DFT results

Si(110), with one H on each top Si atom, reaction GeH4 → GeH3* + H* (opening one of the surface's Si-Si bonds), 1.25 nm² cell by HSE06-D3(BJ)//r²SCAN+rVV10 (remark: r2SCAN+rVV10 missed its lab check on barriers) → activation barrier (from the adsorbed state) 2.52 eV, transition-state energy (relative to the separated reactants) 2.30 eV
amorphous SiO2 with 4.1 OH per nm², reaction O-H* + Si3H8 → O-SiH2(SiH3)* + SiH4, 1.45 nm² cell by rev-vdW-DF2//r²SCAN+rVV10 (remark: r2SCAN+rVV10 missed its lab check on barriers; one patch of a glass that a learned potential made; the slab has a lower form) → activation barrier (from the adsorbed state) 1.81 eV, transition-state energy (relative to the separated reactants) 1.17 eV